{"formula": "ordered Hf0.5Ti0.5Se2", "sg": "P-3m1", "xc": "r2SCAN+D3(BJ)", "energy of formation [eV per atom]": -1.42}
{"formula": "Ru2TaTi", "sg": "P4/mmm", "xc": "PET-OMAD-S (machine-learned potential)", "energy of formation [eV per atom]": -0.54}
{"formula": "CSi5", "sg": "I-4m2", "xc": "PBEsol+D3(BJ)", "remark": "doubtful: it includes the strain energy of another functional's geometry", "energy of formation [eV per atom]": 0.22}
{"formula": "Cd2Hg3MgS6", "sg": "Cm", "xc": "GGA-PBEsol", "energy of formation [eV per atom]": -0.55}
{"formula": "Heusler MgNi2Sn", "xc": "r²SCAN", "energy of formation [eV per atom]": -0.23}
{"formula": "ordered Ge0.25Si0.75", "sg": "Imm2", "xc": "PET-MAD-S 1.6 (machine-learned potential)", "energy of formation [eV per atom]": 0.02}
{"formula": "TiCrBr5Cl", "case": "sheet", "xc": "PET-OMat-S (machine-learned potential)", "energy of formation [eV per atom]": -1.24}
{"formula": "Li5In4", "sg": "P-3m1", "xc": "PET-OMat-S (machine-learned potential)", "energy of formation [eV per atom]": -0.30}
{"formula": "LiNbO3", "sg": "C2/m", "measured": "LiNbO3 (R3c): formation enthalpy -1338 kJ/mol", "xc": "SevenNet-0 (machine-learned potential)", "energy of formation [eV per atom]": -2.45}
{"formula": "alpha-quartz GeO2", "measured": "formation enthalpy -551 kJ/mol (hexagonal, 298 K)", "xc": "WC", "remark": "doubtful: it includes the strain energy of another functional's geometry", "energy of formation [eV per atom]": -1.61}
{"formula": "RhRu", "sg": "R-3m", "xc": "GGA-PBEsol", "energy of formation [eV per atom]": 0.05}
{"formula": "MoS16Ti6Zr", "sg": "Immm", "xc": "GGA-PBE", "energy of formation [eV per atom]": -1.11}